{"formula": "rhombohedral GeS₂Sb₂Te₂", "sg": "R3m, No. 160", "case": "freestanding sheet, 2 ML", "xc": "rev-vdW-DF2", "remark": "doubtful", "WF [eV]": 5.2}
{"formula": "orthorhombic ordered In₀.₅Al₀.₅As₀.₇₅Sb₀.₂₅", "sg": "Amm2, No. 38", "xc": "DFT-PBEsol", "V/N [Å3/atom]": 27}
{"formula": "tetragonal ordered Mo₀.₅W₁.₅Pt₃Au₃", "sg": "I4mm, No. 107", "xc": "DFT-PBE", "ΔEf [eV per atom]": 0.3}
{"formula": "tetragonal LaPb₂Sn", "sg": "P4/mmm, No. 123", "xc": "DFT-PBE", "isotropic shear modulus μ (Hill approximation) [GPa]": 21.61, "VRH-averaged elastic modulus E [GPa]": 56.60, "highest phonon frequency at q = 0 for the cell used in the calculation [1/cm]": 119.3, "energy of mixing ΔE_mix (reference states: LaPb₃ and LaSn₃, both in space group Pm3̄m) [meV per atom]": 6.601, "Voigt-Reuss-Hill Poisson ratio ν_VRH": 0.309, "vL (polycrystal) [km s⁻¹]": 2.898}
{"formula": "tetragonal ordered Sn₀.₅Ge₀.₅Se₀.₅Te₀.₅", "sg": "P4mm, No. 99", "case": "(110) facet, slab thickness = 11.8 Å", "xc": "HSE06@PBE", "E_vac − E_VBM [eV]": 4.4}
{"formula": "GaAl3As4", "sg": "Cm", "case": "(010) surface, 9.9 Å film", "xc": "DFT (LDA)", "average nearest-neighbor distance [Å]": 2.417, "film thickness (nucleus to nucleus) [Å]": 8.375, "minimum interatomic distance [Å]": 2.379}
{"formula": "B20 CoSi", "sg": "P213", "case": "neutral N interstitial, 32-atom cell, Si-rich", "xc": "MACE-MPA-0 (machine-learned potential)", "ΔEf [eV]": 2.2}
{"formula": "Hf2Au", "sg": "I4/mmm", "case": "(110) surface, 4.5 Å film", "xc": "DFT-PBEsol", "E_surf [J/m²]": 2.0}
{"formula": "In4Br3Cl", "sg": "Cm", "xc": "DFT-r2SCAN", "harmonic mean of the directional hole effective masses [m_0]": 0.373, "energy of mixing ΔE_mix (reference states: InBr and InCl, both in space group Cmcm) [meV per atom]": 3.423}
{"formula": "tetragonal WSi2", "sg": "I4/mmm", "case": "(110) surface, 11.3 Å film", "xc": "PET-MAD-S 1.6 (machine-learned potential)", "E_surf [J/m²]": 2.3}
{"formula": "monoclinic Pt₃SSe₇Ti", "sg": "Pm, No. 6", "xc": "r2SCAN+rVV10", "electronic DOS in a window of about ±0.4 eV centered on the Fermi energy [states/eV per atom]": 0.170}
{"formula": "PbZnSSe", "sg": "P63mc", "case": "(10-10) surface, 3.4 Å film", "xc": "HSE06@PBE", "calculated direct gap Eg,dir [eV]": 2.409}